First-principles data

r2SCAN+rVV10 predicts that C16H14CaN2O4 [C2/c] has an elastic stiffness constant C11 of 25.5 GPa, an elastic stiffness constant C12 of 10.9 GPa, an elastic stiffness constant C13 of 7.0 GPa, an elastic stiffness constant C22 of 39.5 GPa, an elastic stiffness constant C23 of 17.3 GPa and an elastic stiffness constant C33 of 36.5 GPa. DFT-r2SCAN gives monoclinic Ag5Sn [No. 12] an elastic stiffness constant C44 of 19.9 GPa, an elastic stiffness constant C55 of 22.2 GPa, an elastic stiffness constant C66 of 26.7 GPa, an elastic stiffness constant C15 of 13.6 GPa, an elastic stiffness constant C25 of -12.0 GPa and an elastic stiffness constant C35 of 0.4 GPa. DFT-r2SCAN gives Ti6FeS2 [P-62m] an elastic stiffness constant C11 of 253 GPa, an elastic stiffness constant C12 of 94.2 GPa, an elastic stiffness constant C13 of 99.9 GPa, an elastic stiffness constant C33 of 225 GPa and an elastic stiffness constant C44 of 99.8 GPa. DFT-r2SCAN gives triclinic B2BaMg2O6 [No. 2] an elastic stiffness constant C11 of 133 GPa, an elastic stiffness constant C12 of 64.0 GPa, an elastic stiffness constant C13 of 69.8 GPa, an elastic stiffness constant C22 of 160 GPa, an elastic stiffness constant C23 of 61.5 GPa and an elastic stiffness constant C33 of 71.3 GPa. r2SCAN+U gives tavorite LiFe(SO4)F [P-1] an elastic stiffness constant C44 of 40.4 GPa, an elastic stiffness constant C55 of 25.5 GPa, an elastic stiffness constant C66 of 22.6 GPa, an elastic stiffness constant C14 of 12.0 GPa, an elastic stiffness constant C15 of -0.4 GPa and an elastic stiffness constant C16 of -12.0 GPa. DFT-r2SCAN predicts that monoclinic Mn2S8Zr3 [No. 12] has an elastic stiffness constant C46 of 1.4 GPa. DFT-r2SCAN predicts that LaIr2GaGe [P4/nmm] has an elastic stiffness constant C11 of 204 GPa, an elastic stiffness constant C12 of 140 GPa, an elastic stiffness constant C13 of 123 GPa, an elastic stiffness constant C33 of 214 GPa, an elastic stiffness constant C44 of 57.0 GPa and an elastic stiffness constant C66 of 49.5 GPa. DFT-r2SCAN gives Y4CoAl [F-43m] an elastic stiffness constant C11 of 92.0 GPa, an elastic stiffness constant C12 of 40.8 GPa and an elastic stiffness constant C44 of 28.5 GPa. r2SCAN+rVV10 predicts that triclinic C20H30MnN16O4S2 [No. 2] has an elastic stiffness constant C44 of 5.1 GPa, an elastic stiffness constant C55 of 7.4 GPa, an elastic stiffness constant C66 of 5.0 GPa, an elastic stiffness constant C14 of -0.2 GPa, an elastic stiffness constant C15 of 3.3 GPa and an elastic stiffness constant C16 of 1.3 GPa. DFT-r2SCAN predicts that orthorhombic B2LuRu [No. 62] has an elastic stiffness constant C44 of 146 GPa, an elastic stiffness constant C55 of 143 GPa and an elastic stiffness constant C66 of 97.4 GPa. r2SCAN+rVV10 gives orthorhombic Au2BiCa2 [No. 65] an elastic stiffness constant C11 of 106 GPa, an elastic stiffness constant C12 of 46.8 GPa, an elastic stiffness constant C13 of 32.9 GPa, an elastic stiffness constant C22 of 123 GPa, an elastic stiffness constant C23 of 31.9 GPa and an elastic stiffness constant C33 of 77.2 GPa. DFT-r2SCAN gives rhombohedral Al6C3N2 [No. 166] an elastic stiffness constant C11 of 349 GPa, an elastic stiffness constant C12 of 120 GPa, an elastic stiffness constant C13 of 60.6 GPa, an elastic stiffness constant C33 of 420 GPa, an elastic stiffness constant C44 of 103 GPa and an elastic stiffness constant C14 of -0.7 GPa. DFT-r2SCAN gives tetragonal Ga7MgSr2 [No. 115] an elastic stiffness constant C11 of 89.6 GPa, an elastic stiffness constant C12 of 39.4 GPa, an elastic stiffness constant C13 of 29.2 GPa, an elastic stiffness constant C33 of 116 GPa, an elastic stiffness constant C44 of 38.7 GPa and an elastic stiffness constant C66 of 36.6 GPa. DFT-r2SCAN gives monoclinic Ca3P4Pd2 [No. 12] an elastic stiffness constant C44 of 47.2 GPa, an elastic stiffness constant C55 of 64.0 GPa, an elastic stiffness constant C66 of 42.4 GPa, an elastic stiffness constant C15 of -17.8 GPa, an elastic stiffness constant C25 of -22.7 GPa and an elastic stiffness constant C35 of -27.8 GPa. DFT-r2SCAN predicts that monoclinic CuO4Se [No. 15] has an elastic stiffness constant C11 of 77.6 GPa, an elastic stiffness constant C12 of 21.3 GPa, an elastic stiffness constant C13 of 15.3 GPa, an elastic stiffness constant C22 of 25.0 GPa, an elastic stiffness constant C23 of 13.2 GPa and an elastic stiffness constant C33 of 51.8 GPa. DFT-r2SCAN gives alpha-Ho2O7Si2 an elastic stiffness constant C45 of 11.8 GPa, an elastic stiffness constant C46 of 8.1 GPa and an elastic stiffness constant C56 of -5.0 GPa.